| compound | space group | system | functional | remark | result |
|---|---|---|---|---|---|
| monoclinic ordered Sb2Te1.25S1.75 | Pm | - | LDA | doubtful: it includes the strain energy of another functional's geometry | energy of mixing from Sb2S3 and Sb2Te3 in the Pnma structure 45.01 meV/atom |
| trigonal Ba1 Ir1 O6 Si1 | P312 | +1% uniaxial strain along [11-20] | SevenNet-l3i5 (machine-learned potential) | - | volume 14.2 Å³ per atom |
| AgCuZnSnTe4 | I-4 | - | PET-MAD-S 1.6 (machine-learned potential) | - | bulk modulus 45 GPa |
| monoclinic ordered NbAs0.25P0.75 | C2 | +0.75% biaxial strain in the (001) plane | PBEsol | without LO-TO splitting | highest zone-center phonon frequency 396 cm⁻¹ |
| trigonal Al3 Pt1 Zr2 | P3m1 | on the lattice of Ti2PtAl3 | r2SCAN | - | lowest optical phonon at the zone centre (negative if imaginary) 16.86 cm⁻¹ |
| monoclinic Cd1 Ga1 In1 Se2 Te2 | C2 | - | HSEsol | - | calculated band gap 1.75 eV |
| orthorhombic Si3 Ti2 V1 | Amm2 | - | r2SCAN | - | formation energy -0.49 eV per atom |
| orthorhombic Ge1 Ni1 Pt1 Si1 | Pmm2 | at 7.5 GPa | PBEsol | - | volume 13.1 Å³ per atom |
| tetragonal ordered Ge0.75Si0.25 | P-4m2 | +3% uniaxial strain along [001], other dimensions held | r2SCAN | - | calculated band gap 0.33 eV |
| orthorhombic Co1 La2 Rh1 Si6 | Amm2 | - | r²SCAN+rVV10 | - | formation energy -0.77 eV per atom |
| tetragonal Cu4 Ni1 Ru1 | P4/mmm | - | HSEsol+SOC | - | density of states within about 0.2 eV of the Fermi level 0.433 states/eV per atom |
| SrCdO2 | Pnma | - | PBEsol | doubtful | static dielectric constant 16.4 |